- LiAg2P3S9 in C2/m: r2SCAN+rVV10 modulus of rigidity 10 GPa, tensile modulus 26 GPa
- orthorhombic Ba2 Bi2 O5 in Pnma: r2SCAN meta-GGA atomic volume 21.5 Å^3/atom
- tetragonal K2 Nb5 O8 in P4/mmm: r2SCAN meta-GGA total magnetic moment per atom 0.00 μB/atom
- rhombohedral C2 F33 N2 O1 P5 in R3m: r2SCAN+rVV10 heat of formation -2.43 eV/atom
- monoclinic N1 Sb3 Th1 in P2$_{1}$/m: r2SCAN+rVV10 heat of formation -0.87 eV/atom
- monoclinic Ir1 O16 Sc3 V4 in C2/m: r2SCAN+U bulk modulus B 95 GPa
- cubic Ag3 Ir3 O11 in Pn-3: r2SCAN meta-GGA D$_{calc}$ 8.90 g/cm³, E$_{hull}$ (compound itself excluded from the hull) 165 meV atom⁻¹, E$_{coh}$ per atom 4.02 eV/atom, total DOS at the Fermi energy 0.42 per eV per atom
- Zn4Se3Cl2 in I-4m2: r2SCAN+rVV10 D$_{calc}$ 4.59 g/cm³, E$_{hull}$ (compound itself excluded from the hull) 17 meV atom⁻¹, E$_{coh}$ per atom 2.95 eV/atom